O vacancy decorated with 2 H atoms in the interfacial region of orthorhombic Hf0.5Zr0.5O2(100) on amorphous SiO2, in the amorphous SiO2, 0.6 Å away from interface 1
functional: TASK
remark: one site in one model; the same calculation in HSE06 missed its lab check
transition level above valence band of orthorhombic Hf0.5Zr0.5O2 (+2/0): 3.28 eV

O vacancy decorated with 2 F atoms in the interfacial region of orthorhombic Hf0.5Zr0.5O2(100) on amorphous Al2O3, in the amorphous Al2O3, 0.0 Å away from interface 1
functional: HSE06
remark: one site in one model; a metastable level; includes a wider rearrangement of the stack; involves a charge at which the stack's own anions bond to each other; this method missed its lab check
transition level above valence band of orthorhombic Hf0.5Zr0.5O2 (+2/+1): 1.73 eV